Computed values

The (0001) surface of Cu2Se in P-3m1 (slab: large) was studied in RPBE, where its adsorption energy of atomic hydrogen at the GGA-RPBE level equals 0.90 eV, its CO adsorption energy (RPBE) equals -0.53 eV and its ΔE(*H) − ΔE(*CO) (GGA-RPBE) equals 1.43 eV.

Within r²SCAN+rVV10, PbMgIn4Al4F30 in P-1 is found to have a bulk modulus K of 38 GPa.

Within r²SCAN, ZrAsP in Pmma is found to have a bulk modulus K of 122 GPa.

zinc-blende ruthenium monocarbide was studied in r²SCAN, where its magnetic moment equals 0.00 μB/atom.